Calculated properties

LaRhN3 (Cmmm) | r²SCAN | states at the Fermi level per eV per atom of its element (La 5d) 0.093 | states at the Fermi level per eV per atom of its element (La 4f) 0.027 | states at the Fermi level per eV per atom of its element (Rh 4d) 0.35 | states at the Fermi level per eV per atom of its element (N 2p) 0.14
VScB$_3$ (Cmcm, orthorhombic) | r²SCAN | states at the Fermi level per eV per atom of its element (Sc 3d) 0.53 | states at the Fermi level per eV per atom of its element (V 3d) 1.02 | states at the Fermi level per eV per atom of its element (B 2p) 0.096
Ti$_4$C$_2$AsTe (P-6m2, hexagonal) | r²SCAN | states at the Fermi level per eV per atom of its element (Ti 3d) 0.69 | states at the Fermi level per eV per atom of its element (C 2p) 0.058 | states at the Fermi level per eV per atom of its element (As 4s) 0.008 | states at the Fermi level per eV per atom of its element (As 4p) 0.26 | states at the Fermi level per eV per atom of its element (Te 5s) 0.016 | states at the Fermi level per eV per atom of its element (Te 5p) 0.18
FeSi$_3$ (P2$_1$/m, monoclinic) | r²SCAN | states at the Fermi level per eV per atom of its element (Fe 3d) 0.17 | states at the Fermi level per eV per atom of its element (Si 3p) 0.081
A15 Mo$_3$Ge | r²SCAN | states at the Fermi level per eV per atom of its element (Mo 4d) 0.55 | states at the Fermi level per eV per atom of its element (Ge 4s) 0.008 | states at the Fermi level per eV per atom of its element (Ge 4p) 0.10
Sn$_3$Ga$_3$La$_2$ (Pmmm, orthorhombic) | r²SCAN | states at the Fermi level per eV per atom of its element (La 5d) 0.40 | states at the Fermi level per eV per atom of its element (La 4f) 0.13 | states at the Fermi level per eV per atom of its element (Ga 4s) 0.080 | states at the Fermi level per eV per atom of its element (Ga 4p) 0.30 | states at the Fermi level per eV per atom of its element (Sn 5s) 0.071 | states at the Fermi level per eV per atom of its element (Sn 5p) 0.37
RhV$_8$ (I4/mmm, tetragonal) | r²SCAN | states at the Fermi level per eV per atom of its element (V 3d) 1.10 | states at the Fermi level per eV per atom of its element (Rh 4d) 0.26
ZnRhLaGe$_2$ (I-4m2, tetragonal) | r²SCAN | states at the Fermi level per eV per atom of its element (La 5d) 0.62 | states at the Fermi level per eV per atom of its element (La 4f) 0.085 | states at the Fermi level per eV per atom of its element (Rh 4d) 0.69 | states at the Fermi level per eV per atom of its element (Zn 3d) 0.019 | states at the Fermi level per eV per atom of its element (Ge 4s) 0.038 | states at the Fermi level per eV per atom of its element (Ge 4p) 0.31
Co$_2$YAs$_2$ (P4/nmm, tetragonal) | r²SCAN | states at the Fermi level per eV per atom of its element (Y 4d) 0.44 | states at the Fermi level per eV per atom of its element (Co 3d) 0.64 | states at the Fermi level per eV per atom of its element (As 4s) 0.024 | states at the Fermi level per eV per atom of its element (As 4p) 0.20
Zn$_3$AuY$_4$ (P4/mmm, tetragonal) | r²SCAN | states at the Fermi level per eV per atom of its element (Y 4d) 1.13 | states at the Fermi level per eV per atom of its element (Au 5d) 0.063 | states at the Fermi level per eV per atom of its element (Zn 3d) 0.020
Y2Zn3Ga4Al (P-4m2) | r²SCAN | states at the Fermi level per eV per atom of its element (Y 4d) 0.51 | states at the Fermi level per eV per atom of its element (Zn 3d) 0.013 | states at the Fermi level per eV per atom of its element (Ga 4s) 0.054 | states at the Fermi level per eV per atom of its element (Ga 4p) 0.23 | states at the Fermi level per eV per atom of its element (Al 3p) 0.11
Sn$_2$Zn$_2$La (I4/mmm, tetragonal) | r²SCAN | states at the Fermi level per eV per atom of its element (La 5d) 0.32 | states at the Fermi level per eV per atom of its element (La 4f) 0.12 | states at the Fermi level per eV per atom of its element (Zn 3d) 0.006 | states at the Fermi level per eV per atom of its element (Sn 5s) 0.059 | states at the Fermi level per eV per atom of its element (Sn 5p) 0.24